| Compound | Symmetry | System | Theory | Remark | Result |
|---|---|---|---|---|---|
| monoclinic Al7P3As4 | Cm | - | DFT-HSE06 | - | formation energy from the elements -0.67 eV/atom |
| Sc10Sb3As3 | P-62m | Sn substituting for As, 1 in 6 | DFT-r2SCAN | - | D(E) averaged from about 0.4 eV below to about 0.4 eV above EF 0.752 states/eV per atom |
| monoclinic Mg2Pb3S3Se2 | C2/m | Br substituting for S (BrS) (next to 3 Mg and 3 Pb), 1 in every 9 substituted | DFT-r2SCAN | - | ΔE_sub 0.73 eV |
| HfAu2In | Fm-3m | Cd substituting for In, 1 in 8 | DFT-r2SCAN | doubtful | ΔE_sub -0.24 eV |
| Mg2Cd2STe3 | P1 | Bi substituting for Te (next to 3 Cd and 1 Mg), 1 in 12 | DFT-HSE06 | doubtful | calculated largest gap near EF 0.688 eV |
| CsV2S2O | P4/mmm | Mn substituting for V, 1 in 8 | DFT-PBEsol | - | ΔE_sub 1.24 eV |
| monoclinic I | P2/c | neutral native I interstitial (I_{i}), cell size N_atoms = 32 | rVV10 | - | maximum host-atom displacement Δr_max 1.423 Å |
| rhombohedral Li2AgBiCl6 | R3 | Si substituting for Bi (SiBi), 1 in every 4 substituted | DFT-r2SCAN | - | a-axis length 6.617 Å; cell parameter along the c axis 18.00 Å; ⟨dNN⟩ (dopant site, 6-fold coordination) 2.435 Å; volume change per atom -1.999 % |
| cubic TiRuNiAl | F-43m | neutral antisite Ti on the Ni sublattice (TiNi), cell size N_atoms = 32 | DFT-PBEsol | - | D(E) averaged from about 0.4 eV below to about 0.4 eV above EF 0.654 states/eV per atom |
| Hf3MnIr2 | P4/mmm | - | DFT-r2SCAN | - | D(E) averaged from about 0.4 eV below to about 0.4 eV above EF 0.425 states/eV per atom |
| rhombohedral Zr2Nb3Fe | R-3m | Ru substituting for Fe (RuFe), 1 in every 4 substituted | PET-OMat-S (machine-learned potential) | - | ΔE_sub -0.85 eV |
| rhombohedral BaNiGa2 | R-3m | (11-20) slab, 10.4 Å thick film | DFT-r2SCAN | doubtful | D(E) averaged from about 0.2 eV below to about 0.2 eV above EF 0.848 states/eV per atom |
| Ba2IrRh3Ga10 | Cm | - | PBEsol+DMFT | - | largest long-lived d-shell local moment in the paramagnetic state 0.039 Bohr magnetons; largest instantaneous d-shell magnetic moment 1.140 Bohr magnetons; effective mass enhancement 1.024 |
| orthorhombic Na2PtTe2 | Cmc21 | - | DFT-r2SCAN | - | a-axis length 3.940 Å; unit-cell edge length b 11.50 Å; cell parameter along the c axis 12.13 Å |
| Sr3Ca5 | R-3m | (11-20) surface, 10.0 Å film | r2SCAN+SOC | doubtful | D(E) averaged from about 0.2 eV below to about 0.2 eV above EF 1.453 states/eV per atom |
| D022 VAl3 | I4/mmm | Li substituting for V, 1 in 9 | PET-MAD-S 1.6 (machine-learned potential) | - | ΔE_sub 1.41 eV |